Computed values

When L10 TiGa is calculated with PBEsol (remark: not checked against measurements), the spin-summed Fermi surface area is 32.4 Å⁻², the mean Fermi velocity v$_{F}$ is 4.76 ×10⁵ m/s and the density of states at the Fermi level is 0.678 states/(eV atom).
When MgPd5P (space group P4/mmm) is calculated with HSE06 (remark: not checked against measurements), the spin-summed Fermi surface area is 16.1 Å⁻², the mean Fermi velocity v$_{F}$ is 7.75 ×10⁵ m/s and the density of states at the Fermi level is 0.209 states/(eV atom).
When ScPd (space group Pm-3m) is calculated with TASK (remark: not checked against measurements), the spin-summed Fermi surface area is 38.9 Å⁻², the mean Fermi velocity v$_{F}$ is 7.98 ×10⁵ m/s and the density of states at the Fermi level is 0.556 states/(eV atom).
We ran TASK on CaCu$_{5}$ (space group P6/mmm) (remark: not checked against measurements) and found that its spin-summed Fermi surface area is 30.7 Å⁻², its mean Fermi velocity v$_{F}$ is 9.03 ×10⁵ m/s and its density of states at the Fermi level is 0.336 states/(eV atom).
We ran LAK on LiNi$_{2}$Sn (space group Fm$\bar{3}$m) (remark: not checked against measurements; the lattice has imaginary phonons at 295 K in one or more functionals) and found that its spin-summed Fermi surface area is 41.4 Å⁻², its mean Fermi velocity v$_{F}$ is 6.05 ×10⁵ m/s and its density of states at the Fermi level is 0.601 states/(eV atom).
We ran r²SCAN on CuAu3 (space group Pm-3m) (remark: not checked against measurements) and found that its spin-summed Fermi surface area is 29.8 Å⁻², its mean Fermi velocity v$_{F}$ is 11.7 ×10⁵ m/s and its density of states at the Fermi level is 0.282 states/(eV atom).
When CuAuSn (space group I4/mmm) is calculated with PBEsol (remark: not checked against measurements), the spin-summed Fermi surface area is 28.5 Å⁻², the mean Fermi velocity v$_{F}$ is 11.4 ×10⁵ m/s and the density of states at the Fermi level is 0.295 states/(eV atom).
We ran LAK on HfOsSi (space group P$\bar{6}$2m) (remark: not checked against measurements; the lattice has imaginary phonons at 295 K in one or more functionals) and found that its spin-summed Fermi surface area is 20.7 Å⁻², its mean Fermi velocity v$_{F}$ is 5.77 ×10⁵ m/s and its density of states at the Fermi level is 0.395 states/(eV atom).
When SrAg$_{5}$ (space group P6/mmm) is calculated with r²SCAN (remark: not checked against measurements), the spin-summed Fermi surface area is 25.8 Å⁻², the mean Fermi velocity v$_{F}$ is 10.3 ×10⁵ m/s and the density of states at the Fermi level is 0.358 states/(eV atom).
We ran r²SCAN+SOC on L12 LaSn$_{3}$ (space group Pm$\bar{3}$m) (remark: not checked against measurements; the lattice has imaginary phonons at 295 K in one or more functionals) and found that its spin-summed Fermi surface area is 29.8 Å⁻², its mean Fermi velocity v$_{F}$ is 9.54 ×10⁵ m/s and its density of states at the Fermi level is 0.659 states/(eV atom).
When CsCl-type LiAg is calculated with r²SCAN (remark: not checked against measurements), the spin-summed Fermi surface area is 31.5 Å⁻², the mean Fermi velocity v$_{F}$ is 11.9 ×10⁵ m/s and the density of states at the Fermi level is 0.274 states/(eV atom).
When MoNi3 (space group Pmmn) (with the a axis shorter than b) is calculated with LAK (remark: not checked against measurements), the spin-summed Fermi surface area is 29.4 Å⁻², the mean Fermi velocity v$_{F}$ is 3.22 ×10⁵ m/s and the density of states at the Fermi level is 0.773 states/(eV atom).